## W3Ta2S9Se (R3m, No. 160), neutral W monovacancy (V_{W}) (site 2 of 3), 45 atoms/cell
r2SCAN+rVV10 results
average outward displacement of the defect's nearest neighbors: 0.045 Å
largest atomic shift in the host crystal: 0.339 Å

## LaAuBi2 (P4/nmm), Ag substituting for Au, 1 in 8
DFT (r2SCAN) results
DOS near EF (about ±0.4 eV): 0.361 states/eV per atom

## Hg3Zn2Se2Te3 (Cm, No. 8)
MACE-MPA-0 (machine-learned potential) results
cell volume per atom: 31.5 A^3/atom

## Zn3S2Se (Pm, No. 6), neutral S monovacancy (V_{S}) (site 1 of 4), 24 atoms/cell
DFT (LDA) results
theoretical largest Eg near the Fermi energy: 1.363 eV
theoretical energy separation between the highest filled and lowest empty states: 1.363 eV